Computed values

[DFT-PBEsol] IrPTe (P2_13, cubic): orientationally averaged effective hole mass (harmonic average) = 0.343 mₑ, G_Hill = 107.2 GPa, Hill-averaged Young's modulus = 267.0 GPa, C11 = 363.2 GPa, C12 = 80.36 GPa, C44 = 88.97 GPa
[B3LYP+SOC] Ag4TiS4 (I-42m): maximum phonon frequency at Γ (simulation cell) = 364.9 1/cm
[rVV10] HfTi4S4Se6 (P3m1, trigonal), uniaxial strain ε = -1.2% along [1-100]: D(E) averaged from about 0.4 eV below to about 0.4 eV above EF = 0.379 states/eV per atom, E(ε) − E(0) = 1.001 meV/atom, uniaxial stress (+ tensile, − compressive) = -1.253 GPa
[PBEsol+D3(BJ)] AuCu5Ga2 (I4/mmm, tetragonal): enthalpy of formation = -0.11 eV/atom
[DFT-r2SCAN] CoCN2 (P63/mmc): D(E) averaged from about 0.2 eV below to about 0.2 eV above EF = 0.333 states/eV per atom
[DFT-HSE06] rhombohedral BiFeO3 (R3c, rhombohedral), (10-10)-plane biaxial strain: -1%: magnetization M = 0.00 μB/atom; vs measured: BiFeO3 (perovskite): saturation moment per atom = 0.01 μB (in a saturating field, 5 K, weak ferromagnetism of canted antiferromagnet, epitaxial film, SQUID magnetometry)
[DFT-r2SCAN] BeAg2GeTe3Se (P1, triclinic), under biaxial strain of +3% in the (001) plane, other dimensions fixed (remark: without LO-TO splitting): highest-frequency Γ mode without LO–TO splitting = 419 1/cm
[DFT-PBEsol] Sr2AsCl (R-3m, rhombohedral) (remark: doubtful): static k value = 14.7
[DFT-r2SCAN] Na2PbSnCl6 (R3), -3% uniaxial strain along [0001], other dimensions held: calculated minimum direct band gap = 3.931 eV
[DFT-PBEsol] Pd5AlGe (P4/mmm, tetragonal) (remark: without LO-TO splitting): highest-frequency Γ mode without LO–TO splitting = 258 1/cm
[DFT-HSE06] SnGeC (P3m1, trigonal): calculated bandgap energy = 0.00 eV
[TASK] LiTlSSe (Cc, monoclinic): orientationally averaged effective hole mass (harmonic average) = 0.586 mₑ